We ran PBE on Pt4Ni4Pd3Si5 in Pm, #6 and found that its electronic density of states near the Fermi level (within about 0.4 eV) is 0.495 states/eV per atom.
We ran PBE on HfNi12Ga3 in P4/mmm, #123 (ε_biax = -1% in the (001) plane) (remark: doubtful) and found that its electronic density of states near the Fermi level (within about 0.4 eV) is 0.766 states/eV per atom and its electron spin polarization in an energy window around EF is -2.01 %.
We ran rev-vdW-DF2 on TaWSe4 in P-3m1, #164 ((0001)-plane biaxial strain: +1%, cell clamped out of plane) and found that its electronic density of states near the Fermi level (within about 0.4 eV) is 0.370 states/eV per atom.
We ran LDA on ScSe (scandium monoselenide) in P-3m1, #164 and found that its electronic density of states near the Fermi level (within about 0.4 eV) is 0.469 states/eV per atom.